First-principles data

4H-SiC (P63mc), Cd on Si's site, 4H polytype, charge +1, spin 3/2, on the hexagonal site of Si, about C3v symmetry, nucleus: Si with 4 C at 1.86 to 1.88 Å, 1.86 Å from the atom with the most spin, mean of 3 alike, the higher in isotropic coupling's size of 2 such
functional: HSE06
remark: the isotropic part lacks core polarization
smallest-magnitude principal value of the ²⁹Si hyperfine tensor: 6.92 MHz
²⁹Si principal hyperfine coupling constant (intermediate in magnitude): 7.88 MHz
²⁹Si HF tensor principal value A_ii (largest in magnitude): 7.96 MHz

β-Si3N4 (P63/m), Nb on Si's site, charge 0, spin 1/2, about Cs symmetry, nucleus: Si with 4 N at 1.69 to 1.77 Å, 2.97 Å from the atom with the most spin
functional: HSE06
remark: the isotropic part lacks core polarization
smallest-magnitude principal value of the ²⁹Si hyperfine tensor: -40.9 MHz
²⁹Si principal hyperfine coupling constant (intermediate in magnitude): -41.5 MHz
²⁹Si HF tensor principal value A_ii (largest in magnitude): -45.7 MHz